First-principles data

Sn$_4$Pb(100) [I-4m2, #119], 7.0 Å film | r2SCAN+SOC | work function Φ: 4.21 eV
InGa2Al2As5 [R3m] | PET-OMat-S (machine-learned potential) | elastic stiffness c44: 30.76 GPa
Mo4SSe7 [P3m1], neutral Mo vacancy (site 2 of 4), 36-atom cell | r2SCAN+D3(BJ) | mean outward NN displacement Δr around the defect: 0.003 angstrom | maximum displacement of a host atom from its unrelaxed position: 0.024 angstrom
SnTi$_3$Y$_4$O$_{14}$ [R-3m, #166] | DFT-PBE | ΔE$_f$: -3.19 eV atom⁻¹
α-VSr$_2$O$_4$(001) [I4/mmm, #139], 12.6 Å film | DFT-r2SCAN | surface energy σ: 0.72 J m-2
AuIn4 [Ccce] | DFT-PBEsol | atomic volume: 24.1 A^3/atom
Ni$_6$Pt [C2/m, #12] | PET-OMat-S (machine-learned potential) | Voigt–Reuss–Hill shear modulus: 87.38 GPa | modulus of elasticity (Hill average): 229.6 GPa | ν (Hill average): 0.314 | longitudinal sound velocity v$_l$ (polycrystalline): 5.364 km/s | aggregate shear-wave velocity V$_S$: 2.793 km/s | θ$_D$ from elastic constants: 411.2 K
Ta2NiSe5 [Cmcm], sheet, 1 layer | PBE+D3(BJ) | cleavage energy E$_{cl}$: 0.50 J m-2
Co$_4$NbTi [F-43m, #216] | WC | density of states N(E) averaged over approximately E$_F$ ± 0.4 eV: 1.517 states/eV per atom | spin polarization near the Fermi level: -10.62 % | maximum spin magnetic moment on a single atom: 0.397 μ_B
ordered Ge$_{0.5}$Si$_{0.5}$O$_2$(001) [P-42$_1$m, #113], 5.6 Å film | HSE06@PBE | calculated minimum direct band gap: 5.161 eV
AlB2-type Ga$_2$Ca(11-20) [P6/mmm, #191], 4.3 Å film | DFT-PBE | density of states N(E) averaged over approximately E$_F$ ± 0.2 eV: 0.793 states/eV per atom
Li$_2$Cs$_2$SiO$_4$ [P-1, #2] | DFT-PBE | ΔE$_f$: -2.19 eV atom⁻¹